K2AuCuS2 (space group C2/m); DFT-PBEsol; volume: 28.6 Å3/atom
MgCdGe2P3As (space group P1), +4.5% uniaxial strain along [010], other dimensions held; DFT-r2SCAN; computed energy gap: 1.17 eV
MgZn2PBr3 (space group Pm); DFT-HSE06; volume: 28.0 Å3/atom
GaAlNP (space group R3m), +0.5% biaxial strain in the (0001) plane; DFT-HSE06; volume: 15.6 Å3/atom
niobium trialuminide (space group P6_3/mmc); DFT-PBEsol; volume: 15.7 Å3/atom
GdSnAl3 (space group I4mm), on the lattice of GdGaAl3; DFT-HSE06; computed energy gap: 0.00 eV
germanium carbide (space group R-3m), biaxially strained by +1.5% in the (10-10) plane; PBEsol on HSE06 bands + SOC; electron mobility perpendicular to the strained plane at 300 K: 370.8 cm²/Vs
LuRu2RhB2 (space group Cmmm); PET-OMat-S (machine-learned potential); bulk modulus K: 217 GPa
L21 GdPd2In; PBEsol+U+SOC; net spin moment: 1.80 μB/atom
Ca2PtO4 (space group Cmmm); DFT-PBEsol; CBM effective mass: 1.23 m_0
LiZn2ScSe4 (space group I-42m), at p = 0.5 GPa; PET-OMat-S (machine-learned potential) (remark: without LO-TO splitting); top zone-centre optical mode: 339 1/cm
SrSn2Te3 (space group P-3m1); rev-vdW-DF2 (remark: doubtful: it includes the strain energy of another functional's geometry); E_form: -0.76 eV atom⁻¹
ordered Cd0.875Zn0.125Te (space group P3m1); SG4; mh* (harmonic average over directions): 0.185 m_0
YMnF6 (space group Fm-3m); r²SCAN+rVV10; volume: 17.0 Å3/atom
Lu2TaNbSe8 (space group P2); DFT-PBEsol (remark: doubtful: the gap is so narrow that the bands may be inverted); CBM effective mass: 1.25 m_0
SrMgSF2 (space group P4mm); DFT-PBEsol (remark: without LO-TO splitting); top zone-centre optical mode: 398 1/cm